{"compound": "surface reaction Zn(C₂H₅)₂F(ads) + RuF₄(ads) → Ru(C₂H₅)F₄(ads) + Zn(C₂H₅)F(ads) on Ru(0001)", "method": "RPBE//rev-vdW-DF2", "remark": "this method puts whole depositions too far uphill", "Δ_rE for separately adsorbed species [eV]": -0.91}
{"compound": "the reaction TiBr2* → TiBr* + Br* on Al-terminated γ-TiAl(110)", "method": "optB88-vdW//rev-vdW-DF2", "remark": "this method puts whole depositions too far uphill", "Δ_rE for separately adsorbed species [eV]": 0.72}
{"compound": "the reaction SiH2F* → SiHF* + H* on Mo/Si-terminated tetragonal MoSi2(110)", "method": "optB88-vdW//rev-vdW-DF2", "remark": "not checked against measurements", "Δ_rE for separately adsorbed species [eV]": -0.02}
{"compound": "bond scission of adsorbed CH₂CHCHCH₂O that gives CH₂CHCHCH₂* and O* on rhodium (211)", "method": "r2SCAN+rVV10//rev-vdW-DF2", "remark": "not checked against measurements; the slab's lower magnetic state isn't used", "Δ_rE for separately adsorbed species [eV]": -0.82}
{"compound": "native cobalt oxide, modelled as wurtzite CoO(0001) with 5.7 bridging OH/nm²", "system": "reaction O-H* + Hf(NMe2)4 → O-Hf(NMe2)3* + HNMe2 (Hf(NMe2)4 = tetrakis(dimethylamido)hafnium) at a full inhibitor layer of aniline (bound by aniline + OH* → C6H6N* + H2O; 3.6 per nm²), 1.40 nm² cell", "method": "optB88-vdW//r2SCAN+rVV10", "remark": "not checked against measurements; a product has no bond to the surface, and might desorb; a surface atom is drawn up, over an unknown barrier; this method nearly closes the oxide's gap", "energy of the adsorbed products relative to the separated reactants [eV]": -1.00, "ΔE_r for non-interacting reactants going to non-interacting products [eV]": -0.56}
{"compound": "otherwise bare Si(001)-2×1 surface with a full top layer of As atoms", "system": "reaction P (adatom) + As (top layer) → P (top layer) + As (adatom) (an adatom's exchange into the top layer), 2.36 nm² cell", "method": "r2SCAN+rVV10", "remark": "not checked against measurements", "reaction energy (ΔE_rxn) [eV]": 0.76, "reaction energy to the product, at the best site found [eV]": -0.25}
{"compound": "bond-breaking step that turns adsorbed SiCl₄ into adsorbed SiCl₃ plus chlorine adatom on Ni/Si-terminated NiSi(111)", "method": "r2SCAN+rVV10//rev-vdW-DF2", "remark": "not checked against measurements", "Δ_rE for separately adsorbed species [eV]": -1.67}
{"compound": "CH₂CHCH₂* + O* -> CH₂CCH₂* + OH* on Ir (211)", "method": "r2SCAN+rVV10//rev-vdW-DF2", "remark": "not checked against measurements", "Δ_rE for separately adsorbed species [eV]": 0.42}
{"compound": "the reaction Al(CH3)2ClI* + TaI4* → Ta(CH3)I4* + Al(CH3)ClI* on Al-terminated Al3Ta(110)", "method": "rev-vdW-DF2", "remark": "this method puts whole depositions too far uphill", "Δ_rE for separately adsorbed species [eV]": 0.61}
{"compound": "SiBr(ads) → Br(ads) + Si(ads) on Mo(110) with 14.3 Si atoms per nm² preadsorbed", "system": "1.12 nm² cell", "method": "r2SCAN+rVV10//rev-vdW-DF2", "remark": "not checked against measurements; the surface itself rearranges; the layer rearranges into a higher form than its reference, and a lower one may exist", "Δ_rE for separately adsorbed species [eV]": -0.15}
{"compound": "α-cristobalite SiO2(101) with 4.9 single silanols per nm²", "system": "etch step (*O)3ZrF + HF(g) + H2O(g) → (*O)2ZrF2···*OH + H2O(g) (HF adding across the Zr-O back bond, with H2O as the proton's relay; Zr in place of the reacting Si atom), 1.63 nm² cell", "method": "HSE06-D3(BJ)//r2SCAN+rVV10 with a ωB97M-V cluster correction", "remark": "not checked against measurements", "ΣE(isolated products) − ΣE(isolated reactants) [eV]": -0.98, "ΔE_rxn from isolated reactants to adsorbed products (before desorption) [eV]": -1.77}
{"compound": "bare tetragonal W2N(001), of the β-Mo2N type", "system": "reaction MoO2Cl2 → MoO2Cl* + Cl*, 1.46 nm² cell", "method": "RPBE//r2SCAN+rVV10", "remark": "not checked against measurements; its electronic state is in doubt; the product is barely a minimum; the slab has a lower form", "energy of the adsorbed products relative to the separated reactants [eV]": -3.79}
{"compound": "hydrogenated a-SiCN containing 39 atom % H (Si₃₆N₂₂C₂₈H₅₄ supercell)", "system": "reaction Si-C + HCl → Si-Cl + H-C of one molecule with one Si-C bond, at one 1.91 Å bond picked as typical, with the attacked Si bonded to 1 N and 3 C, and the leaving C to 4 Si at angles of 99°, 102° and 108° to the bond", "method": "r2SCAN+rVV10", "remark": "this method missed its lab check on reaction energies; the glass is a bond-switching model; the molecule splits at another bond first", "net reaction energy E_rxn (reference: molecule in vacuum and empty glass matrix, negative values favorable) [eV]": 0.33}
{"compound": "Ti(N(CH₃)₂)2Cl₂* + AlCl₃* → Ti(N(CH₃)₂)2Cl* + AlCl₄* on the Al-terminated Al₃Ti(110) surface", "method": "RPBE//rev-vdW-DF2", "remark": "this method puts whole depositions too far uphill", "Δ_rE for separately adsorbed species [eV]": 0.34}
{"compound": "clean TiN (100) facet", "system": "reaction [C2H5O]* + HfCl4 → Cl* + [C2H5O]HfCl3 at a full inhibitor layer of ethanol (bound by EtOH → C2H5O* + ½ H2; 6.7 per nm²), less one molecule per cell,, 1.78 nm² cell", "method": "optB88-vdW//r2SCAN+rVV10", "remark": "not checked against measurements; in the adsorbed product the ligand only bridges to the surface", "energy of the adsorbed products relative to the separated reactants [eV]": -1.30}
{"compound": "clean copper (111) surface", "system": "reaction Hf(NMe2)4 → C8H23HfN4* + H* (by C-H scission; Hf(NMe2)4 = tetrakis(dimethylamido)hafnium) at a full inhibitor layer of butanethiol (bound by BuSH → C4H9S* + ½ H2; 6.1 per nm²), less one molecule per cell,, 1.48 nm² cell", "method": "rev-vdW-DF2//r2SCAN+rVV10", "remark": "not checked against measurements; a product has no bond to the surface, and might desorb", "energy of the adsorbed products relative to the separated reactants [eV]": 0.85}
{"compound": "Re(0001) with 3.8 Cl per nm² on its terrace", "system": "etch step *ReCl3 + *Cl → ReCl4(g) (the Re is an adatom, and takes Cl from the terrace), 1.05 nm² cell", "method": "RPBE//r2SCAN+rVV10", "remark": "not checked against measurements; the open-shell product is less sure", "ΔE_rxn (to separated products) [eV]": 3.33, "desorption energy of the gaseous product from its lowest adsorbed form found [eV]": 2.88}
{"compound": "reaction AlH(hfac)* → AlH* + hfac* on Al-terminated θ-CuAl2(001)", "system": "hfac: hexafluoroacetylacetonate", "method": "r2SCAN+rVV10//rev-vdW-DF2", "remark": "this method puts whole depositions too far uphill; the surface itself rearranges", "Δ_rE for separately adsorbed species [eV]": 0.20}
{"compound": "Pt(111) with 0.9×10¹⁴ O/cm² on its terrace", "system": "etch step *PtO + *O → PtO2(g) (the Pt is an adatom, and takes O from the terrace), 1.07 nm² cell", "method": "r2SCAN+rVV10", "remark": "not checked against measurements; its electronic state is in doubt", "ΔE_rxn (to separated products) [eV]": 3.00, "reaction energy with the adsorbed products as the final state [eV]": 0.41, "reaction energy of the product desorption step [eV]": 2.59}
{"compound": "GaN (101̄0) surface, otherwise clean", "system": "reaction Al(CH3)2* → AlCH3* + CH3* (decomposition of an adsorbed fragment; the group's CH3 moves to a surface Ga atom that is three or more bonds from its site, and its Al atom bonds to a surface N atom that is two bonds from its site) at two bonded surface atoms (Ga-H and N-Al(CH3)2), 1.32 nm² cell", "method": "rev-vdW-DF2//r2SCAN+rVV10", "remark": "not checked against measurements", "reaction energy (ΔE_rxn) [eV]": -0.56}
{"compound": "bare W(110)", "system": "reaction AlMe3 → C3H8Al* + H* (by C-H scission; AlMe3 = trimethylaluminium) at a full inhibitor layer of (dimethylamino)trimethylsilane (bound by SiMe3(NMe2) → SiC5H14N* + ½ H2; 2.0 per nm²), 1.48 nm² cell", "method": "rev-vdW-DF2//r2SCAN+rVV10", "remark": "not checked against measurements; other bonds change too", "energy of the adsorbed products relative to the separated reactants [eV]": -2.09}
{"compound": "amorphous Si₃N₄ functionalized with NH₂ (4.3/nm²) and NH (4.3/nm²)", "system": "etch step (*N)3Si(NH2) + H2O(g) → (*N)2Si(NH2)(OH) + *NH (H2O breaking the Si-N back bond), at the Si that starts bonded to N at 1.73, N at 1.73, N at 1.79 and N at 1.79 Å, whose 1.79 Å bond breaks, 1.16 nm² cell", "method": "RPBE//r2SCAN+rVV10", "remark": "not checked against measurements; its edge-sharing tetrahedra may be unusually reactive; one patch of a glass that a learned potential made; one site of one small amorphous model; the surface is metastable, as it has a lower form", "energy of the product state with respect to the non-interacting reactants [eV]": -0.97}
{"compound": "reaction CCCCC* → CCCC* + C* on Si-terminated C54-TiSi₂(111)", "method": "RPBE//rev-vdW-DF2", "remark": "not checked against measurements; the surface itself rearranges", "Δ_rE for separately adsorbed species [eV]": 0.49}
{"compound": "(2×1)-reconstructed Si(100) carrying one H on every dimer atom", "system": "etch step (*O)(*Si)(*SiH)SiH + H(g) → (*O)(*Si)SiH2 + *SiH• (H• breaking the Si-Si dimer bond; O inserted in one of its back bonds), 1.18 nm² cell", "method": "ωB97M-V//r2SCAN+rVV10", "remark": "not checked against measurements", "reaction energy ΔE_r from the isolated reactants to the product [eV]": -1.38}
{"compound": "a-Ta₂O₅ with a surface OH coverage of 4.7 per nm²", "system": "reaction AcOH → OAc* + H* (by O-H scission; AcOH = acetic acid), 1.27 nm² cell", "method": "ωB97M-V//r2SCAN+rVV10", "remark": "not checked against measurements; one patch of a glass that a learned potential made; the slab has a lower form", "energy of the adsorbed products relative to the separated reactants [eV]": -1.21}
{"compound": "diamond(111), with one H on each top C atom", "system": "reaction C-H* + Hf(NMe2)4 → C-Hf(NMe2)3* + HNMe2 (ligand exchange on a hydrogen-ended surface), 0.88 nm² cell", "method": "ωB97M-V//r2SCAN+rVV10", "remark": "not checked against measurements", "energy change on going from the separated reactants to the separated products [eV]": 0.97, "ΔE_rxn from the separated reactants to the separated products, at the most favourable site found [eV]": 0.87}
{"compound": "a-Al₂O₃ with a surface OH coverage of 7.2 per nm²", "system": "reaction [C2H3O2]* + WCl5 → Cl* + [C2H3O2]WCl4* at a full inhibitor layer of acetic acid (bound by AcOH + OH* → C2H3O2* + H2O; 5.4 per nm²), 1.11 nm² cell", "method": "optB88-vdW//r2SCAN+rVV10", "remark": "not checked against measurements; one patch of a glass that a learned potential made; other bonds change too; the reference layer relaxed to a lower form; the slab has a lower form", "energy of the adsorbed products relative to the separated reactants [eV]": -0.43}
{"compound": "hydroxylated monoclinic HfO2(-111), with 2.3 terminal OH and 2.3 bridging OH per nm²", "system": "reaction O-H* + O-HfI3* → (O)2HfI2* + HI (later ligand exchange; following O-H* + HfI4 → O-HfI3* + HI; the grafted Hf is bonded to two O and one OH of the surface), 1.31 nm² cell", "method": "ωB97M-V//r2SCAN+rVV10", "remark": "not checked against measurements", "reaction energy with products at infinite separation [eV]": 2.07, "reaction energy to infinitely separated products (best site among those sampled) [eV]": 1.98, "ΔE(ads. products), pre-desorption reaction energy [eV]": 1.18, "E_des (product) [eV]": 0.89}
{"compound": "chlorine transfer from adsorbed Al(CH₃CH(CH₂)CH₃)Cl to the Al/Co-terminated CoAl(110) surface leaving adsorbed Al(CH₃CH(CH₂)CH₃)", "method": "rev-vdW-DF2", "remark": "this method puts whole depositions too far uphill", "Δ_rE for separately adsorbed species [eV]": -0.22}
{"compound": "a-InGaZnO₄", "system": "reaction Ga-O + H2 → Ga-H + H-O of one molecule with one Ga-O bond, lowest found in a search over such bonds", "method": "rev-vdW-DF2 on r2SCAN+rVV10 geometries", "remark": "the same calculation in r2SCAN+rVV10 missed its lab check on reaction energies; a learned potential made the glass; the search is unsure in glasses with a metal; reducing the cations instead may be far more favourable", "net reaction energy E_rxn (reference: molecule in vacuum and empty glass matrix, negative values favorable) [eV]": -0.01}
{"compound": "the reaction Al(CH3)Cl* → AlCl* + CH3* on Al/Ni-terminated NiAl(110)", "method": "RPBE//rev-vdW-DF2", "remark": "this method puts whole depositions too far uphill", "Δ_rE for separately adsorbed species [eV]": 0.68}
{"compound": "F-doped silicon oxide (SiOF) with 7 at.% F (amorphous Si₃₆F₈O₆₈ model)", "system": "reaction Si-F + HF → Si-F + HF of one molecule with one Si-F bond, at one 1.58 Å bond picked for a low transition state, with the attacked Si bonded to F at 1.58, O at 1.60, O at 1.61 and O at 1.61 Å, and the leaving F to Si at 1.58 Å, the 1st of 2 such", "method": "rev-vdW-DF2 on r2SCAN+rVV10 geometries", "remark": "the same calculation in r2SCAN+rVV10 missed its lab check on reaction energies; the glass is a bond-switching model; an exchange, so it measures only a rearrangement of the glass", "energy change on reaction (starting from the free gas and the empty glass, by-product lost to the gas phase, negative if energetically favoured) [eV]": 0.00}